Simulation summary

| Crystal | Space group | Method | Remark | Total energy with respect to the I4/mmm structure [meV/atom] |
|---|---|---|---|---|
| BaO$_{2}$ | Pnma | AM05 | - | 13.88 |
| Nb$_{2}$O$_{5}$ | Pmmn | PBE | - | -102.8 |
| hcp Cu | - | WC | doubtful: it includes the strain energy of another functional's geometry | -31.41 |
| Ta2O5 | Pmmn | SevenNet-l3i5+D3(BJ) (machine-learned potential) | - | -175.7 |
| dhcp Co | - | PBE | doubtful: it includes the strain energy of another functional's geometry | -79.15 |
| zinc-blende CuF | - | LAK | doubtful: it includes the strain energy of another functional's geometry | 36.47 |
| Sn$_{2}$Na | Fd$\bar{3}$m | PBEsol | - | 156.5 |